Calculated properties

Within ωB97X-D3(BJ), gaseous SiH(NiPr2)⁺ (doublet, cation of: (diisopropylamido)hydridosilicon) is found to have a Hirshfeld charge on the Si atom of 0.60 e, a Hirshfeld charge on the lone H on the central Si of 0.01 e, a Hirshfeld charge on the diisopropylamido ligand of 0.39 e, a Hirshfeld spin population on the Si atom of 0.76, a Hirshfeld spin population on the lone H on the central Si of 0.13 and a Hirshfeld spin population on the diisopropylamido ligand of 0.12.
Within r2SCAN, an O atom (bonded to 4 Zn; 3.26 Å from the defect) (the higher in shift of 2 such) at an O vacancy holding one H (charge -1; as H on metal; the missing O was bonded to 1 In and 3 Zn; nearest metals Zn at 1.5 Å, Zn at 2.0 Å, Zn at 2.1 Å, In at 2.1 Å and In at 3.5 Å) in amorphous In-Zn oxide (In:Zn = 1:3) (remark: not checked against measurements; a learned potential made the glass; it may ionize in a larger cell; metals trap two of the electrons, and in HSE06 such forms are almost never as stable as charge +1; without the cell's charged background, about 0.2 eV higher per unit of positive charge; with the core hole its sign may differ) is found to have an initial-state O 1s binding-energy shift (relative to its element's mean in the defect-free film) of 0.43 eV and an initial-state O 1s binding-energy shift (relative to the same atom without the defect) of -0.06 eV.
a free-standing (101) film of 8 cation layers cut from polar orthorhombic (Pca21) ZrO2 (polar axis c, with 1 × (O replaced by N on the positive face and H⁺ added on the negative face) per 37 Å² cell) was studied in r2SCAN on r2SCAN+rVV10 geometries (remark: not checked against measurements; sensitive to the arrangement of H), where its vacuum level at the polarization's positive face minus that at its negative face equals 0.44 eV.
one Al atom on free-standing pristine monolayer 1H-MoS2 (where it lands) was studied in r2SCAN+rVV10 (remark: the spin state depends on the k-mesh), where its Hirshfeld moment of Al equals 0.00 μB and its net spin moment equals 1 μB.
Within RPBE//r2SCAN+rVV10, the reaction H2O(g) → O(surface) + H2(g) on clean Al(100) surface after uptake of 9.4 O atoms/nm² (surface area of 1.27 nm² per cell) (remark: r2SCAN+rVV10 missed its lab check; a rebuilt layer, which a real surface needn't reach) is found to have a mean reaction energy (from zero up to this coverage) of -1.87 eV.
Within HSE06 on r2SCAN+rVV10 geometries, layered hexagonal AlN doped with 25 cat% Sc, held flat (epitaxial constraint: wurtzite-phase (0001), biaxial strain +2%, single quasirandom configuration, Al<sub>36</sub>Sc<sub>12</sub>N<sub>48</sub>) (remark: this method missed its lab check) is found to have a calculated band gap (counting any defect levels) of 2.85 eV.
N/Mo(111) adlayer system with atomic N (in-plane cell area 1.2 nm²) was studied in rev-vdW-DF2 (remark: the surface itself rearranges), where its work function (20.8 per nm²) equals 6.99 eV and its mean Bader charge per adsorbate (20.8 per nm²) equals -1.10 e.
An O atom (neighbours Zn at 1.97 Å (which has 4 O), Zn at 2.02 Å (4 O), Zn at 2.03 Å (4 O), In at 2.10 Å (4 O); 3.08 Å from the defect) at an O vacancy (charge +1; the missing O was bonded to 1 In and 3 Zn; nearest metals Zn at 1.7 Å, In at 1.8 Å, Zn at 2.2 Å, Zn at 2.7 Å and In at 3.2 Å) in amorphous indium-zinc oxide (1:2 In:Zn) was studied in HSE06 on r2SCAN geometries (remark: not checked against measurements; a learned potential made the glass; it may ionize in a larger cell; this form is never the stable one in HSE06), where its isotropic ¹⁷O hyperfine coupling equals -73.0 MHz, its principal ¹⁷O hyperfine value (smallest in size) equals -58.0 MHz, its principal ¹⁷O hyperfine value (middle in size) equals -58.0 MHz and its principal ¹⁷O hyperfine value (largest in size) equals -104 MHz.
Within a mean-field microkinetic model on rev-vdW-DF2 (worse than guessing on published processes), thermal ALD of NiAl on Al/Ni-terminated NiAl(110) from Ni(EtCp)2, then AlH(CH3)2 (doses: 10 Pa for 2 s then 100 Pa for 10 s, with 5 s purges) (remark: this model missed its lab check; growth from the precursor alone may be false; the model has no sink for the precursor's carbon, so any that stays limits growth; saturation is unsure, as dense layers rebuild the surface; no growth of NiAl, with solid C favoured; that may be false, as this functional puts deposition too far uphill) is found to have a net Al growth per cycle (100 °C) of 0.00 atoms/nm² and a net Ni growth per cycle (100 °C) of 0.00 atoms/nm².
Within LAK on r2SCAN geometries, a Ga atom (bonded to 4 O at 1.82 to 1.87 Å) (the 3rd highest in coupling of 3 such) in amorphous indium-gallium oxide (1:1 In:Ga) (non-defective cell, melt-quench realization 4) (remark: such values missed their lab check; a learned potential made the glass) is found to have a quadrupole coupling C_Q of ⁷¹Ga of 14.7 MHz.
An O atom (bonded to S) of gaseous thionyl chloride (SOCl2) (free gas-phase molecule) was studied in r2SCAN ΔSCF on r2SCAN+rVV10 geometries, where its core-level O 1s binding energy (from the vacuum level, calibrated to one measured line) equals 539.14 eV, its core-level O 1s binding-energy shift (relative to O bonded to 2 H in gaseous H2O) equals -0.76 eV, its initial-state part of the O 1s shift (relative to O bonded to 2 H in gaseous H2O) equals 1.59 eV and its final-state (screening) part of the O 1s shift (relative to O bonded to 2 H in gaseous H2O) equals -2.35 eV.
Within r2SCAN, an O atom (bonded to 1 Ga and 2 Zn; 3.37 Å from the defect) at an O vacancy (charge 0; the missing O was bonded to 2 Ga and 2 Zn; nearest metals Ga at 1.4 Å, Ga at 1.6 Å, Zn at 2.3 Å, Zn at 2.8 Å and Zn at 2.9 Å) in amorphous Ga-Zn oxide (Ga:Zn = 1:1) (remark: such values missed their lab check; a learned potential made the glass) is found to have a quadrupole coupling C_Q of ¹⁷O of 3.97 MHz and a field-gradient asymmetry η of 0.25.
the gas-phase dissociative electron attachment e⁻ + GeMe(OH)2 → GeMe(OH)⁻ + OH was studied in PBE0-D3(BJ)//ωB97X-D3(BJ) (remark: not checked against measurements), where its thermochemical threshold energy at 0 K equals 2.40 eV.
Within r2SCAN+rVV10 with PBEsol's Born charges and ε∞, a perovskite SrHfO<sub>3</sub> supercell of 8 formula units with 1 Hf replaced by Sc and 1 H added interstitially (lowest-energy configuration found, zero stress, space group P1, pseudocubic axes a ≤ b ≤ c, single-domain response at 0 K and constant strain) (remark: this method missed its lab check) is found to have a lowest principal static permittivity of 23.2, a middle principal static permittivity of 26.7 and a highest principal static permittivity of 28.7.
Within r2SCAN+rVV10, monoclinic (P21/c) ZrO2 with Mg on 3.12% of the cation sites and compensating vacancies on 1.56% of the O sites (clamped to the polar phase's (001) plane at -3% biaxial strain, in its own lowest orientation, one quasi-random Zr31MgO63 cell) (remark: not checked against measurements) is found to have a mean static permittivity (at fixed strain) of 18.1, a static permittivity normal to the film (at fixed strain, with its long axis along the film's normal and its twofold axis in the film's plane) of 15.7, a mean optical permittivity of 4.84, a lowest principal static permittivity (at fixed strain) of 15.5, a middle principal static permittivity (at fixed strain) of 19.0 and a highest principal static permittivity (at fixed strain) of 19.7.
Within LAK on r2SCAN geometries, an O atom (bonded to 1 In, 1 Ga and 1 Zn; 2.79 Å from the defect) at an O vacancy holding one H (charge +1; as H on metal; the missing O was bonded to 1 Ga and 2 Zn; nearest metals Zn at 1.9 Å, Ga at 1.9 Å, Zn at 2.3 Å, Zn at 3.5 Å and In at 3.6 Å) in amorphous multicomponent oxide with In, Ga and Zn cations in a mole ratio of 1:1:4 (remark: such values missed their lab check; a learned potential made the glass) is found to have a quadrupole coupling C_Q of ¹⁷O of 4.83 MHz.
A free-standing (0001) slab, 0.72 nm thick, of TaN [P-6m2, hexagonal] (5 atomic planes, Ta termination on each side, ordered N adsorption on the top surface at 6.7 atoms nm⁻²) was studied in RPBE on rescaled r2SCAN geometries (remark: this method missed its lab check on elements' work functions), where its work function (mean of the top and bottom faces) equals 5.15 eV.
Within r2SCAN+rVV10, polar orthorhombic (Pca21) ZrO2 with La on 6.25% of the cation sites, compensating vacancies on 1.56% of the O sites and uncompensated vacancies on 1.56% of the O sites (stress-free, one quasi-random Zr30La2O62 cell, uniform polarization reversal with oxygen crossing the cation planes, through Pbcm) (remark: this method missed its lab check; an electronic state is unsure; real films switch at far lower fields) is found to have an intrinsic coercive field from the path's steepest slope (forward) of 13.5 MV/cm and an intrinsic coercive field from the path's steepest slope (backward) of 13.2 MV/cm.
Within HSE06 on r2SCAN geometries, a Zn atom (bonded to 4 O; 3.23 Å from the defect) at interstitial H (charge -1; as H on metal; nearest metals Zn at 1.7 Å, In at 2.0 Å, Ga at 2.9 Å, Zn at 2.9 Å and Zn at 3.2 Å) in amorphous multicomponent oxide with In, Ga and Zn cations in a mole ratio of 3:1:2 (remark: such values missed their lab check; a learned potential made the glass; usually not the lowest form at this charge) is found to have a quadrupole coupling C_Q of ⁶⁷Zn of 17.7 MHz.
Within PBE0-D3(BJ)/SMD//B3LYP-D4, Sn-O bond breaking by HF(aq) in SnO<sub>2</sub> modeled as a Sn(OH)<sub>3</sub>-OSn(OH)<sub>3</sub> cluster (no further explicit waters, etchant at 1 mol/L, a path on which the metal first binds the new group) (remark: this method missed its lab check; in ωB97M-V/SMD it lies below a neighboring minimum, so is no barrier from that side; includes the metal's uptake of water; the metal may hold too few waters; forms with a further bridge, which can be much lower, were left out) is found to have a Gibbs energy of the first transition state relative to the separated reactants (Sn-F forms and H transfer, 25 °C) of -2.0 kJ/mol.
Within optB88-vdW//rev-vdW-DF2, the NO adsorbate on ruthenium (0001) with ethylbenzene preadsorbed at an areal density of 1.3 nm⁻² (1.59 nm² cell, PhEt: ethylbenzene) (remark: the same calculation in rev-vdW-DF2 missed its lab check on clean surfaces; the clean surface's cell may differ in width) is found to have a change in adsorption energy from the clean surface (positive if weaker) of -0.08 eV.
An F atom (in F6Mo; bonded to Mo; one of 3 alike) of reacted MoF6 (turned into F6MoO (with O from the slab, on In and Zn)) on a-InGaZnO<sub>4</sub> functionalized with OH at 6.9 groups/nm² (θ = 0.86 nm⁻²) was studied in PBEsol ΔSCF on r2SCAN+rVV10 geometries (remark: not checked against measurements; one small patch, and a learned potential made the glass; the surface is metastable, as it has a lower form; other products may be lower; less sure, as electrons probably drifted into a level that the hole pulls down), where its core-level F 1s binding-energy shift (relative to F bonded to Mo in gaseous MoF6) equals -3.28 eV.
Within RPBE, LaRh [Cmcm, orthorhombic] (a < c < b) is found to have a lattice constant a of 4.031 Å, a lattice constant b of 11.552 Å and a lattice constant c of 4.235 Å.
Within rev-vdW-DF2, Al(C<sub>2</sub>H<sub>5</sub>)Cl/γ-TiAl(110) (Al-terminated) (remark: this method missed its lab check) is found to have a formation energy (against Al(s), CH4(g), HCl(g) and H2(g)) of -1.04 eV.